{"formula": "bare α-quartz SiO2(0001), closed by siloxane bridges", "case": "band of the antisymmetric C-H stretch of CH2 bonded to C and N (the higher in wavenumber of 2 such; one mode per cell) at the reacting site after the step Hf(NEtMe)4 → Hf(NEtMe)3* + NEtMe*, 1.4 nm² per periodic cell", "xc": "r2SCAN+rVV10", "remark": "the product may have lower forms", "average bond length for the stretching mode [angstrom]": 1.086, "Cartesian interatomic force constant along the bond [eV/Å²]": 31.7}
{"formula": "otherwise H-covered Si(110)", "case": "band of the Ge-H stretch of GeH bonded to two Ge and two Si (one mode per cell) at the reacting site after the step GeH3* → GeH* + H2(g) (at two bonded surface atoms (Ge-GeH3 and Ge-H)), 1.3 nm² cell", "xc": "rev-vdW-DF2", "remark": "the product may have lower forms", "average bond length for the stretching mode [angstrom]": 1.560}